First-principles data

SiCl₃ adsorbed on Si-terminated NiSi₂(111) precovered with 7.8 O per nm², slab cell with a surface area of 1.15 nm² by rev-vdW-DF2 (remark: the surface itself rearranges; the layer rearranges into a lower form than its reference; the layer has a lower arrangement that the search missed; the search may have missed a lower arrangement of the layer; may include a further rebuilding of the surface) -> shortest Si-Ni distance (adsorbate Si, surface Ni) 2.33 angstrom, shortest adsorbate-surface Si-Si bond length 2.88 angstrom, r_max(Cl–Si), adsorbate-internal bonds 2.09 angstrom
SiHI₂ adsorbed on (111)-oriented, Ni/Si-terminated NiSi after prior adsorption of 1.7 CH₂CHCH₂ per nm², slab cell with a surface area of 1.16 nm² by rev-vdW-DF2 (remark: an adsorbed state may be short-lived) -> shortest Si-Ni distance (adsorbate Si, surface Ni) 2.24 angstrom, shortest adsorbate-surface Si-Si bond length 2.92 angstrom, shortest I-Si distance (adsorbate I, surface Si) 3.13 angstrom, r_max(I–Si), adsorbate-internal bonds 2.62 angstrom, Si–H bond length in the adsorbate 1.50 angstrom